{"formula": "ordered Mg0.8Cd0.2S", "sg": "R3m, no. 160", "case": "on the lattice of Mg4CdSe5", "xc": "HSE06 hybrid DFT", "calculated smallest direct gap [eV]": 2.896}